GGA-PBE run on CaCuOS in Pmmm, at 3 GPa (remark: doubtful) finished: near-Fermi-level density of states (DOS, window half-width ≈ 0.2 eV) = 0.243 states/eV per atom
LDA run on Cu3Mg intermetallic in P-3m1, 2 GPa finished: near-Fermi-level density of states (DOS, window half-width ≈ 0.2 eV) = 0.287 states/eV per atom, Fermi-surface average of v_F = 9.721 10⁵ m/s
rev-vdW-DF2 run on NiSBr, 2D sheet finished: near-Fermi-level density of states (DOS, window half-width ≈ 0.2 eV) = 0.661 states/eV per atom
rev-vdW-DF2 run on Ge2SbGaTe5 in P3m1, +2% biaxial strain in the (0001) plane (remark: doubtful) finished: near-Fermi-level density of states (DOS, window half-width ≈ 0.2 eV) = 0.252 states/eV per atom
LDA run on Hg4As2S in P4/mmm finished: near-Fermi-level density of states (DOS, window half-width ≈ 0.2 eV) = 0.472 states/eV per atom
rVV10 run on Be2Hf2AlSb in P-6m2, +1.6% biaxial strain in the (0001) plane finished: near-Fermi-level density of states (DOS, window half-width ≈ 0.2 eV) = 0.196 states/eV per atom
LDA run on ordered NbMo0.5W0.5S4, 2D sheet, isotropic in-plane strain of +0.5% finished: near-Fermi-level density of states (DOS, window half-width ≈ 0.2 eV) = 0.356 states/eV per atom
PBE+SOC run on Pt in Fm-3m finished: near-Fermi-level density of states (DOS, window half-width ≈ 0.2 eV) = 1.573 states/eV per atom, Fermi-surface average of v_F = 4.090 10⁵ m/s